Computed values

Within MACE-MPA-0 (machine-learned potential), RuCo2IrRh2Al6 [Pmm2] (Pmm2 order with 17% unlike pairs) is found to have an energy relative to the Pmm2 ordering with 33% unlike pairs of -1.746 meV/atom.